Relaxed structures from a DFT study of the C vacancy at the C core of the Frank partial of vacancy type in SiC (P63mc)

They can include metastable forms and reference structures, such as a clean host or a free molecule. Learned potentials proposed many of the starting structures, and made any amorphous part.

The defect in the dipole's cell (C359Si360), relaxed in r2SCAN:
719
Lattice="15.9459 -19.0004 0.0069 16.0182 19.0004 0.1043 0 0 12.3107" pbc="T T T"
Si 21.264 -10.887 0.048
Si 19.475 -8.436 0.046
C 14.202 -6.492 0.038
C 21.254 -8.998 0.052
Si 24.8 -8.045 0.066
C 19.484 -6.547 0.067
Si 15.988 -5.932 0.059
Si 21.239 -5.867 0.072
C 16.039 -4.062 0.094
C 21.256 -4 0.091
Si 12.602 -3.37 0.06
Si 17.802 -3.439 0.104
C 17.877 -1.566 0.147
C 12.754 -1.55 0.15
Si 21.36 -0.913 0.148
Si 21.247 3.995 0.146
C 10.685 5.587 0.13
Si 7.116 5.74 0.079
C 16.009 5.926 0.127
C 21.275 5.857 0.106
Si 12.453 6.363 0.128
Si 17.769 6.572 0.117
C 7.126 7.65 0.072
C 12.467 8.244 0.103
C 17.768 8.465 0.092
Si 10.659 8.674 0.094
Si 15.99 9.076 0.093
C 10.664 10.557 0.069
Si 16.137 -0.939 0.154
C 16.127 0.926 0.193
Si 14.391 1.543 0.213
Si 19.539 1.552 0.221
C 8.999 2.808 0.157
C 14.295 3.401 0.171
C 19.492 3.424 0.157
Si 10.718 3.723 0.178
Si 16.031 4.053 0.157
Si 11.016 -1.038 0.261
C 21.276 0.917 0.302
C 11.014 0.771 0.392
Si 9.188 0.923 0.501
C 4.473 -0.348 1.348
Si 6.333 0.268 1.258
C 25.255 0.463 1.345
C 8.113 -3.178 1.4
C 2.629 -2.896 1.444
Si 4.46 -2.294 1.418
Si 0.781 0.325 1.426
C 16.776 -16.751 1.471
C 18.613 -14.198 1.524
C 13.23 -14.035 1.499
Si 15.029 -13.487 1.512
C 15.041 -11.569 1.54
C 9.731 -11.091 1.513
Si 13.286 -10.821 1.531
C 13.268 -8.929 1.547
C 7.953 -8.373 1.497
Si 11.518 -8.144 1.531
C 11.527 -6.262 1.542
C 6.209 -5.62 1.472
Si 8.026 -5.152 1.458
Si 9.992 -2.914 1.499
Si 24.229 -1.104 1.537
C 30.886 -0.305 1.537
Si 27.182 0.533 1.478
C 6.332 2.304 1.497
Si 2.658 2.88 1.475
Si 20.403 -13.516 1.556
C 20.4 -11.587 1.579
Si 18.607 -10.996 1.563
C 18.6 -9.096 1.579
C 23.926 -8.75 1.603
Si 16.832 -8.458 1.572
Si 22.12 -8.308 1.596
C 16.848 -6.568 1.596
C 22.12 -6.439 1.608
Si 18.614 -5.938 1.609
Si 13.348 -5.836 1.581
Si 23.868 -5.713 1.6
C 18.651 -4.064 1.637
C 13.411 -3.989 1.626
C 23.846 -3.892 1.596
Si 15.192 -3.421 1.64
Si 20.401 -3.405 1.638
Si 25.498 -2.978 1.591
C 29.108 -2.934 1.566
C 27.361 2.524 1.561
Si 29.183 3.028 1.574
Si 23.876 3.806 1.576
C 8.027 5.213 1.629
C 23.931 5.653 1.587
Si 25.753 6.009 1.598
Si 20.414 6.515 1.643
C 9.797 7.976 1.636
Si 7.982 8.37 1.612
C 15.122 8.419 1.637
C 20.418 8.399 1.62
Si 23.996 8.735 1.605
Si 13.328 8.937 1.635
Si 18.655 9.082 1.625
C 13.32 10.837 1.61
C 18.644 10.982 1.606
Si 11.511 11.294 1.605
Si 22.223 11.447 1.599
Si 16.859 11.635 1.604
C 11.497 13.21 1.59
C 16.844 13.557 1.583
Si 13.217 14.086 1.581
Si 18.642 14.181 1.575
Si 14.969 16.755 1.554
C 15.279 -1.557 1.695
C 20.493 -1.543 1.681
Si 13.551 -0.918 1.706
Si 18.734 -0.937 1.69
Si 16.96 1.561 1.732
Si 8.042 3.296 1.655
C 11.675 3.3 1.717
C 16.896 3.438 1.698
C 22.091 3.364 1.689
Si 13.405 3.979 1.703
Si 18.641 4.058 1.692
C 13.369 5.832 1.671
C 18.641 5.934 1.659
Si 9.774 6.091 1.658
Si 15.123 6.532 1.662
C 13.57 0.922 1.76
C 18.697 0.928 1.75
Si 11.824 1.486 1.831
Si 22.166 1.518 1.88
C 8.596 0.075 2.155
C 7.212 -0.501 2.678
Si 24.476 1.278 2.831
Si 7.198 -2.452 2.904
Si 3.553 0.309 2.923
C 14.036 -16.69 3.004
Si 15.868 -16.096 3.015
C 15.91 -14.171 3.048
Si 12.38 -13.294 3.042
Si 8.853 -7.831 3.033
C 8.844 -5.924 3.012
Si 5.324 -4.924 3.004
C 5.36 -2.989 2.961
C 1.707 -0.322 2.956
C 28.055 -0.269 3.039
C 3.577 2.241 3.008
Si 5.395 2.918 3.04
Si 17.71 -13.555 3.066
C 17.716 -11.636 3.095
C 12.382 -11.38 3.066
Si 15.942 -10.969 3.085
Si 21.264 -10.886 3.126
Si 10.637 -10.562 3.055
C 15.937 -9.073 3.104
C 21.253 -8.997 3.13
C 10.601 -8.669 3.062
Si 14.181 -8.366 3.094
Si 19.475 -8.435 3.124
Si 24.799 -8.044 3.143
C 14.201 -6.489 3.118
C 19.484 -6.547 3.145
C 24.801 -6.173 3.138
Si 15.987 -5.931 3.138
Si 21.239 -5.867 3.15
Si 10.664 -5.546 3.068
Si 26.522 -5.272 3.135
C 10.723 -3.661 3.114
Si 22.994 -3.317 3.134
C 26.494 -3.341 3.127
Si 28.157 -2.335 3.1
C 23.156 -1.421 3.109
Si 29.955 0.357 3.073
C 24.695 3.097 3.093
Si 26.541 3.329 3.11
C 5.377 4.878 3.09
C 26.599 5.252 3.133
Si 23.073 6.338 3.137
C 7.126 7.653 3.149
C 23.078 8.214 3.141
C 10.664 10.559 3.147
C 21.312 10.866 3.135
C 15.975 10.981 3.148
Si 14.175 11.55 3.145
Si 19.543 11.596 3.139
C 14.148 13.492 3.123
C 19.538 13.515 3.115
Si 15.929 14.188 3.118
C 15.901 16.118 3.096
Si 17.725 16.753 3.084
C 16.037 -4.06 3.174
C 21.256 -4 3.169
Si 17.8 -3.438 3.182
Si 12.558 -3.322 3.163
C 17.873 -1.564 3.224
C 12.617 -1.489 3.221
Si 16.133 -0.935 3.232
Si 21.36 -0.912 3.226
C 8.997 2.924 3.241
C 14.293 3.406 3.247
C 19.492 3.424 3.235
Si 10.733 3.755 3.248
Si 21.248 3.995 3.224
Si 16.031 4.055 3.234
C 10.694 5.609 3.205
Si 7.115 5.745 3.155
C 16.01 5.928 3.205
C 21.275 5.857 3.183
Si 12.458 6.373 3.205
Si 17.769 6.573 3.194
C 12.469 8.25 3.18
C 17.768 8.466 3.169
Si 10.66 8.676 3.171
Si 21.324 8.97 3.151
Si 15.991 9.077 3.171
Si 10.853 -0.852 3.275
C 16.126 0.929 3.271
Si 14.39 1.548 3.286
Si 19.54 1.553 3.299
C 11.014 0.922 3.372
C 21.276 0.918 3.38
Si 9.19 1.09 3.5
Si 6.31 0.245 4.315
C 4.465 -0.354 4.438
C 25.255 0.463 4.422
C 16.776 -16.751 4.549
Si 7.969 -5.21 4.535
C 7.994 -3.306 4.478
C 2.627 -2.9 4.519
Si 4.456 -2.299 4.494
Si 0.781 0.325 4.505
C 18.614 -14.198 4.602
C 13.23 -14.035 4.576
Si 15.029 -13.486 4.59
Si 20.403 -13.515 4.635
C 15.04 -11.567 4.618
C 9.73 -11.092 4.589
Si 18.607 -10.996 4.641
Si 13.284 -10.819 4.609
C 13.265 -8.925 4.624
Si 16.832 -8.457 4.649
C 7.948 -8.374 4.571
Si 11.514 -8.136 4.604
C 11.52 -6.246 4.613
C 6.167 -5.664 4.551
C 29.108 -2.935 4.644
Si 24.23 -1.104 4.615
C 30.886 -0.306 4.615
Si 27.182 0.533 4.555
C 6.34 2.299 4.572
C 27.361 2.524 4.639
Si 2.658 2.88 4.553
Si 14.969 16.755 4.632
C 20.4 -11.586 4.658
C 18.599 -9.096 4.657
C 23.926 -8.75 4.682
Si 22.12 -8.307 4.674
C 16.849 -6.568 4.673
C 22.121 -6.439 4.685
Si 18.614 -5.937 4.686
Si 13.343 -5.825 4.653
Si 23.868 -5.713 4.678
C 18.651 -4.064 4.714
C 13.402 -3.973 4.696
C 23.847 -3.892 4.674
Si 15.185 -3.416 4.714
Si 20.401 -3.404 4.716
Si 9.807 -3.003 4.669
Si 25.499 -2.978 4.669
Si 29.183 3.028 4.652
Si 8.03 3.329 4.739
Si 23.875 3.806 4.654
C 8.02 5.233 4.717
C 23.931 5.653 4.664
C 13.371 5.835 4.748
C 18.64 5.935 4.737
Si 25.752 6.009 4.675
Si 9.775 6.095 4.737
Si 15.124 6.533 4.74
Si 20.414 6.516 4.719
C 9.797 7.978 4.715
Si 7.981 8.371 4.692
C 15.123 8.42 4.715
C 20.419 8.4 4.695
Si 23.995 8.734 4.68
Si 13.329 8.938 4.714
Si 18.655 9.082 4.702
C 13.32 10.838 4.689
C 18.644 10.981 4.682
Si 11.511 11.294 4.683
Si 22.204 11.428 4.676
Si 16.859 11.634 4.681
C 11.497 13.21 4.668
C 16.843 13.556 4.659
Si 13.217 14.086 4.659
Si 18.641 14.177 4.651
C 15.253 -1.551 4.755
C 20.492 -1.543 4.758
Si 13.516 -0.91 4.776
Si 18.732 -0.936 4.766
C 13.56 0.925 4.832
C 18.696 0.929 4.828
Si 16.958 1.562 4.809
C 11.676 3.312 4.795
C 16.895 3.439 4.776
C 22.091 3.364 4.767
Si 13.408 3.984 4.782
Si 18.64 4.058 4.769
C 9.896 -1.167 4.875
Si 11.822 1.498 4.891
Si 22.166 1.518 4.958
C 8.745 -0.069 5.149
C 7.259 -0.545 5.701
Si 24.476 1.279 5.908
C 5.341 -2.999 6.045
Si 7.172 -2.501 5.976
C 1.707 -0.323 6.036
Si 3.551 0.307 6.004
C 14.035 -16.69 6.082
Si 15.868 -16.097 6.093
C 15.91 -14.171 6.125
Si 17.71 -13.555 6.143
Si 12.379 -13.295 6.119
C 12.382 -11.381 6.142
Si 10.637 -10.563 6.13
C 10.602 -8.669 6.137
Si 8.848 -7.841 6.112
C 8.833 -5.942 6.089
Si 5.312 -4.941 6.083
C 28.054 -0.269 6.117
C 3.579 2.24 6.085
Si 5.398 2.914 6.117
C 17.716 -11.635 6.172
Si 15.942 -10.968 6.162
Si 21.263 -10.884 6.206
C 15.936 -9.073 6.18
C 21.253 -8.996 6.208
Si 14.18 -8.364 6.169
Si 19.475 -8.435 6.202
Si 24.8 -8.045 6.222
C 14.198 -6.485 6.189
C 19.485 -6.547 6.221
C 24.802 -6.173 6.216
Si 15.986 -5.929 6.212
Si 21.24 -5.867 6.227
Si 10.66 -5.566 6.157
Si 26.523 -5.272 6.213
C 16.035 -4.058 6.246
C 21.257 -4 6.246
C 10.707 -3.701 6.199
Si 12.548 -3.335 6.24
Si 22.994 -3.317 6.211
C 26.494 -3.341 6.206
Si 28.157 -2.335 6.178
C 23.157 -1.42 6.185
Si 29.955 0.356 6.151
C 24.695 3.097 6.171
Si 26.541 3.328 6.187
C 5.377 4.876 6.17
C 26.599 5.251 6.21
Si 7.111 5.751 6.241
Si 23.073 6.336 6.214
C 7.125 7.657 6.233
C 23.077 8.212 6.218
C 17.769 8.465 6.246
Si 21.321 8.963 6.231
Si 15.991 9.077 6.249
C 10.664 10.558 6.225
C 21.306 10.854 6.217
C 15.975 10.98 6.226
Si 14.175 11.55 6.223
Si 19.539 11.591 6.218
C 14.148 13.492 6.201
C 19.529 13.51 6.196
Si 15.929 14.188 6.195
C 15.901 16.117 6.173
Si 17.725 16.752 6.162
Si 17.798 -3.438 6.257
C 17.866 -1.564 6.295
C 12.68 -1.51 6.325
Si 16.122 -0.935 6.302
Si 21.361 -0.912 6.302
C 16.12 0.929 6.346
C 8.984 2.864 6.298
C 14.291 3.405 6.326
C 19.491 3.424 6.312
Si 10.73 3.736 6.326
Si 21.247 3.995 6.302
Si 16.029 4.054 6.312
C 10.688 5.596 6.284
C 16.009 5.928 6.283
C 21.274 5.857 6.261
Si 12.456 6.368 6.283
Si 17.769 6.573 6.272
C 12.468 8.247 6.258
Si 10.66 8.675 6.251
Si 10.971 -0.868 6.385
Si 14.383 1.546 6.365
Si 19.538 1.554 6.376
C 11.037 0.915 6.459
C 21.275 0.918 6.458
Si 9.216 1.024 6.572
Si 6.345 0.233 7.388
C 4.484 -0.354 7.507
C 25.254 0.463 7.5
C 16.776 -16.752 7.627
C 6.165 -5.669 7.629
Si 7.969 -5.219 7.612
C 7.995 -3.314 7.556
C 2.625 -2.9 7.599
Si 4.453 -2.302 7.574
Si 0.781 0.325 7.583
Si 27.181 0.533 7.633
C 6.342 2.286 7.648
Si 2.659 2.879 7.63
C 18.613 -14.199 7.68
C 13.23 -14.035 7.653
Si 15.029 -13.487 7.667
Si 20.402 -13.517 7.712
C 15.04 -11.569 7.695
C 20.4 -11.587 7.735
C 9.73 -11.094 7.666
Si 18.607 -10.996 7.718
Si 13.285 -10.821 7.685
C 18.6 -9.096 7.734
C 13.267 -8.93 7.7
Si 16.833 -8.458 7.726
C 7.946 -8.381 7.651
Si 11.516 -8.146 7.682
C 16.85 -6.569 7.747
C 11.523 -6.264 7.693
Si 13.344 -5.834 7.73
Si 9.814 -3.014 7.747
Si 25.499 -2.978 7.747
C 29.109 -2.935 7.722
Si 24.229 -1.104 7.692
C 30.886 -0.306 7.693
C 27.361 2.524 7.716
Si 29.183 3.028 7.729
Si 23.875 3.805 7.731
C 23.93 5.652 7.742
C 11.497 13.21 7.746
C 16.841 13.556 7.739
Si 13.218 14.085 7.737
Si 18.638 14.176 7.731
Si 14.97 16.755 7.71
C 23.927 -8.752 7.76
Si 22.121 -8.308 7.752
C 22.121 -6.439 7.763
Si 18.615 -5.937 7.762
Si 23.868 -5.713 7.755
C 18.653 -4.064 7.788
C 13.403 -3.985 7.771
C 23.846 -3.892 7.752
Si 15.188 -3.42 7.79
Si 20.401 -3.405 7.791
C 15.275 -1.556 7.842
C 20.491 -1.543 7.832
Si 18.732 -0.936 7.84
Si 8.034 3.301 7.811
C 22.09 3.364 7.845
Si 18.639 4.057 7.847
C 8.027 5.212 7.79
C 13.369 5.832 7.827
C 18.639 5.933 7.815
Si 25.752 6.008 7.752
Si 9.777 6.083 7.818
Si 15.123 6.532 7.818
Si 20.413 6.513 7.798
C 9.798 7.97 7.795
Si 7.983 8.368 7.772
C 15.123 8.419 7.793
C 20.418 8.396 7.775
Si 23.994 8.73 7.759
Si 13.329 8.935 7.792
Si 18.655 9.08 7.781
C 13.32 10.836 7.767
C 18.642 10.979 7.762
Si 11.511 11.293 7.761
Si 22.202 11.421 7.754
Si 16.858 11.633 7.76
Si 13.546 -0.921 7.867
C 13.563 0.918 7.916
C 18.693 0.929 7.904
Si 16.954 1.561 7.886
C 11.675 3.306 7.881
C 16.893 3.437 7.854
Si 13.405 3.98 7.862
C 9.943 -1.184 7.964
Si 11.823 1.492 7.982
Si 22.165 1.518 8.035
C 8.763 -0.072 8.216
C 7.277 -0.556 8.775
Si 24.475 1.278 8.986
C 5.344 -2.999 9.123
Si 7.178 -2.507 9.054
C 1.712 -0.323 9.112
Si 3.559 0.308 9.078
C 14.035 -16.69 9.159
Si 15.868 -16.097 9.17
C 15.909 -14.171 9.203
Si 17.709 -13.555 9.221
Si 12.38 -13.295 9.196
C 17.716 -11.636 9.249
C 12.383 -11.382 9.22
Si 15.943 -10.97 9.24
Si 10.636 -10.568 9.208
C 10.601 -8.678 9.214
Si 14.183 -8.371 9.245
Si 8.848 -7.845 9.189
C 8.836 -5.946 9.167
Si 10.667 -5.579 9.232
Si 5.313 -4.942 9.161
C 28.054 -0.269 9.195
Si 29.954 0.356 9.228
C 3.58 2.239 9.162
Si 5.399 2.909 9.195
C 24.695 3.097 9.249
C 5.379 4.871 9.245
Si 17.726 16.753 9.241
Si 21.265 -10.888 9.283
C 15.939 -9.075 9.257
C 21.255 -8.999 9.285
Si 19.476 -8.436 9.279
Si 24.8 -8.045 9.299
C 14.206 -6.495 9.263
C 19.484 -6.547 9.299
C 24.802 -6.173 9.294
Si 15.99 -5.933 9.288
Si 21.239 -5.867 9.304
Si 26.523 -5.272 9.291
C 16.044 -4.063 9.319
C 21.256 -4 9.323
C 10.718 -3.715 9.27
Si 17.804 -3.439 9.332
Si 12.559 -3.347 9.316
Si 22.993 -3.317 9.289
C 26.493 -3.341 9.283
Si 28.157 -2.335 9.256
C 23.155 -1.42 9.263
Si 26.54 3.328 9.265
C 26.598 5.251 9.288
Si 7.117 5.736 9.317
C 21.274 5.857 9.339
Si 23.073 6.336 9.293
C 7.127 7.646 9.309
C 12.468 8.243 9.337
C 23.077 8.211 9.298
C 17.768 8.464 9.326
Si 10.66 8.672 9.329
Si 21.322 8.963 9.31
Si 15.99 9.075 9.327
C 10.664 10.556 9.303
C 21.306 10.852 9.297
C 15.975 10.98 9.305
Si 14.175 11.549 9.301
Si 19.539 11.591 9.296
C 14.148 13.492 9.28
C 19.529 13.51 9.274
Si 15.929 14.188 9.275
C 15.902 16.117 9.252
C 17.88 -1.565 9.373
C 12.695 -1.523 9.409
Si 16.141 -0.937 9.381
Si 21.359 -0.913 9.38
C 16.121 0.927 9.426
Si 14.38 1.542 9.448
C 8.985 2.846 9.376
C 14.288 3.4 9.406
C 19.491 3.423 9.39
Si 10.729 3.718 9.415
Si 21.247 3.995 9.379
Si 16.027 4.052 9.391
C 10.69 5.582 9.368
C 16.008 5.925 9.361
Si 12.455 6.362 9.362
Si 17.768 6.571 9.351
Si 10.981 -0.892 9.48
C 21.274 0.918 9.534
Si 19.538 1.552 9.453
C 11.039 0.892 9.555
Si 9.219 1.005 9.661
Si 6.344 0.24 10.47
C 7.998 -3.318 10.632
C 4.485 -0.352 10.584
C 25.255 0.463 10.578
C 16.776 -16.751 10.704
C 13.23 -14.035 10.731
Si 15.029 -13.488 10.745
C 9.73 -11.093 10.746
C 7.948 -8.377 10.731
C 6.167 -5.668 10.706
Si 7.971 -5.22 10.688
C 2.63 -2.898 10.679
Si 4.461 -2.299 10.654
Si 0.782 0.325 10.659
Si 27.181 0.533 10.711
C 6.342 2.285 10.728
Si 2.658 2.88 10.707
C 18.613 -14.199 10.757
Si 20.402 -13.517 10.788
C 15.042 -11.57 10.773
C 20.399 -11.588 10.812
Si 18.607 -10.997 10.796
Si 13.287 -10.824 10.763
C 18.6 -9.097 10.811
C 13.271 -8.934 10.778
C 23.927 -8.752 10.837
Si 16.832 -8.458 10.804
Si 22.12 -8.309 10.829
Si 11.52 -8.156 10.757
C 16.848 -6.569 10.827
C 22.12 -6.439 10.841
C 11.535 -6.282 10.762
Si 18.614 -5.938 10.84
Si 13.354 -5.847 10.802
Si 23.868 -5.713 10.833
C 13.429 -4.004 10.833
C 23.846 -3.892 10.829
Si 9.821 -3.041 10.809
Si 25.498 -2.978 10.824
C 29.108 -2.935 10.799
Si 24.228 -1.104 10.77
C 30.886 -0.306 10.77
C 27.361 2.524 10.794
Si 29.183 3.028 10.807
Si 23.875 3.805 10.809
C 23.931 5.652 10.82
Si 25.752 6.008 10.831
Si 7.982 8.368 10.847
Si 23.995 8.732 10.839
C 13.32 10.836 10.844
C 18.645 10.98 10.841
Si 11.511 11.293 10.838
Si 22.204 11.425 10.832
Si 16.859 11.634 10.839
C 11.497 13.21 10.823
C 16.844 13.557 10.817
Si 13.218 14.086 10.815
Si 18.642 14.178 10.811
Si 14.97 16.755 10.788
C 18.651 -4.064 10.868
Si 15.204 -3.425 10.862
Si 20.401 -3.405 10.871
C 15.299 -1.562 10.914
C 20.493 -1.544 10.913
Si 13.575 -0.93 10.935
Si 18.734 -0.937 10.921
Si 8.044 3.28 10.901
C 16.895 3.436 10.931
C 22.09 3.364 10.922
Si 13.399 3.966 10.945
Si 18.64 4.057 10.925
C 8.03 5.199 10.871
C 13.364 5.822 10.905
C 18.64 5.934 10.893
Si 9.774 6.082 10.895
Si 15.12 6.527 10.896
Si 20.414 6.515 10.877
C 9.797 7.97 10.87
C 15.121 8.415 10.871
C 20.419 8.399 10.856
Si 13.328 8.934 10.87
Si 18.655 9.081 10.86
C 13.562 0.909 11.002
C 18.696 0.927 10.982
Si 16.958 1.56 10.964
C 11.668 3.267 10.976
C 9.932 -1.211 11.064
Si 11.804 1.437 11.096
Si 22.165 1.518 11.112
C 8.767 -0.088 11.302
C 7.272 -0.549 11.852
Si 7.199 -2.472 12.13
Si 24.476 1.278 12.064
C 14.035 -16.69 12.237
Si 15.868 -16.097 12.248
C 8.846 -5.931 12.245
Si 5.325 -4.927 12.238
C 5.362 -2.989 12.204
C 1.709 -0.322 12.187
Si 3.555 0.31 12.155
C 3.578 2.241 12.238
C 15.91 -14.171 12.28
Si 17.71 -13.555 12.298
Si 12.38 -13.295 12.274
C 17.716 -11.636 12.327
C 12.383 -11.381 12.299
Si 15.943 -10.97 12.318
Si 10.637 -10.564 12.288
C 15.938 -9.075 12.336
C 10.604 -8.671 12.295
Si 14.182 -8.369 12.326
Si 8.85 -7.836 12.27
Si 10.684 -5.597 12.297
C 10.769 -3.758 12.3
Si 28.157 -2.335 12.333
C 23.156 -1.421 12.341
C 28.054 -0.269 12.272
Si 29.955 0.356 12.306
Si 5.395 2.915 12.273
C 24.695 3.097 12.327
Si 26.541 3.328 12.343
C 5.377 4.875 12.321
C 15.902 16.118 12.329
Si 17.726 16.754 12.318
C 24.801 -6.173 12.371
Si 26.522 -5.272 12.368
Si 22.993 -3.317 12.367
C 26.493 -3.341 12.36
C 26.599 5.252 12.366
Si 23.074 6.337 12.371
C 23.078 8.214 12.377
Si 21.324 8.97 12.391
C 21.312 10.865 12.38
C 15.975 10.98 12.381
Si 14.175 11.55 12.378
Si 19.543 11.596 12.375
C 14.148 13.492 12.357
C 19.539 13.516 12.354
Si 15.929 14.189 12.352
